gas-phase reaction Mg(OEt)2 → Mg(OH)(OEt) + C2H4 / r2SCAN-D4//PBE0-D3(BJ) (remark: not checked against measurements) / ΔH_rxn at 298 K: 59.6 kJ/mol
fluorinated m-HfO2(-111), F areal density 18.3 × 10¹⁴ cm⁻², reaction Hf* + 4 F* + 3 SiBr4(g) → Hf vacancy + HfFBr3(g) + 3 SiFBr3(g) at a top Hf atom (originally bonded to already come out onto the surface, 6.3 Å from its site, and has 6 F), in a rebuilt form of the surface, 1.31 nm² cell / ωB97M-V//r2SCAN+rVV10 (remark: r2SCAN+rVV10 missed its lab check on which materials etch; the surface has many rebuilt forms, and lower ones may exist; the surface is metastable, as it has a lower form) / overall energy of reaction per atom etched: 1.91 eV
the gas-phase reaction AsI → As + I / CCSD(T)//PBE0-D3(BJ) / bond dissociation energy at 298 K (as an enthalpy): 187.5 kJ/mol
single Mo adatom on Cu(111) with Pb in a quarter of its top layer / r2SCAN+rVV10 (remark: not checked against measurements; the adatom is metastable, as it's lower once it enters or rearranges the surface; functionals disagree on its spin; the added element's arrangement is assumed) / lowest-barrier direction's hop activation energy: 0.493 eV
reaction Ir(MeCp)(chd)(g) + 9/2 CH3CH2OH(g) → Ir(s) + 9/2 CH3CHO(g) + 6 C2H4(g), chd: 1,3-cyclohexadiene / rev-vdW-DF2 (remark: this method missed its lab check, putting depositions too far uphill) / reaction energy without zero-point or thermal corrections: 4.52 eV / reaction Gibbs energy at 200 °C with all gaseous species at partial pressures of 1 bar: -0.42 eV / reaction Gibbs energy at 300 °C with all gaseous species at partial pressures of 1 bar: -1.30 eV / reaction Gibbs energy at 400 °C with all gaseous species at partial pressures of 1 bar: -2.18 eV
low quartz (SiO2), Sc_Si, with the pure elements as reservoirs / HSE06 hybrid DFT (remark: a hybrid suits this metal reservoir poorly; not checked against measurements) / defect formation energy at mid-gap: 0.36 eV / lowest-formation-energy charge state at midgap: -1 e / formation energy at the VBM for charge state 0: 2.79 eV / formation energy at the VBM for charge state -1: 4.27 eV
Si, (Al_Si–Au_Si) defect complex, net spin 1 μB at charge -1 and 0 μB at charge -2 / HISS + one-dimensional multiphonon theory with HSE06 coupling (remark: such values missed their lab check badly, and real capture can be far faster) / direct MPE electron capture cross section at 300 K (initial charge -1): 3.9e-17 cm²
nitrogen incorporated in place of oxygen in an amorphous oxide of In, Ga and Zn in the atomic ratio 1:4:1, at an O site originally bonded to Ga at 1.85 Å, Ga at 1.91 Å, Ga at 2.01 Å / r2SCAN meta-GGA (remark: a learned potential made the glass; not checked against measurements, and a related check on crystals missed; the RPA puts such levels lower in energy; one site in one model) / (+/-) transition level below the conduction band: 0.45 eV
gaseous TaCl(NH2)⁻, triplet, anion of: amidochlorotantalum / ωB97X-D3(BJ) (remark: a ground state's spin is unsure) / d(Ta–Cl): 2.388 Å / d(Ta–N): 2.014 Å / ∠Cl–Ta–N: 169 deg
bare molybdenum(110), reaction MoO2Cl2 → MoO2Cl* + Cl* at a full inhibitor layer of 3-hexyne (bound by hexyne → C6H9* + ½ H2; 3.3 per nm²), 1.54 nm² cell, gas at 10 Pa / transition-state theory on r2SCAN+rVV10 (remark: not checked against measurements; from a constrained structure, not a true saddle; the adsorbed precursor is ionized, so this holds only at about one per cell; the top may be a constrained point on the way into the layer; with estimated vibrations) / log10 of the net rate per site in s⁻¹ at 250 °C, for this reaction in the absence of competing ones: 1.0 / log10 of the net rate per site in s⁻¹ at 400 °C, for this reaction in the absence of competing ones: 0.6 / log10 of the net rate per site in s⁻¹ at 550 °C, for this reaction in the absence of competing ones: 0.4
amorphous ternary oxide containing indium and zinc in a mole ratio of 5 to 1, O atom (bonded to 3 In and 1 Zn; 3.82 Å from the defect) at interstitial H (charge -1; as a hydroxyl; nearest metals Zn at 2.1 Å, In at 2.5 Å, In at 2.5 Å, In at 2.6 Å and In at 3.2 Å) / r2SCAN meta-GGA (remark: not checked against measurements; a learned potential made the glass; it may ionize in a larger cell; metals trap two of the electrons, and in HSE06 such forms are almost never as stable as charge +1; without the cell's charged background, about 0.2 eV higher per unit of positive charge; with the core hole its sign may differ) / initial-state O 1s core-level binding energy shift relative to the O average in the defect-free film: -0.82 eV / initial-state ΔBE(O 1s) vs. the same atom without the defect: 0.04 eV
AlN, Ni_Al, net spin 2 μB at charge +1 and 3 μB at charge 0 / r2SCAN + one-dimensional multiphonon theory with HSE06 coupling (remark: near or past the s-wave limit, so it only shows fast capture; depends on where the coupling is taken; such values missed their lab check badly, and real capture can be far faster) / direct multiphonon-emission cross section for valence-band hole capture at 300 K, q = 0: 5.8e-15 cm²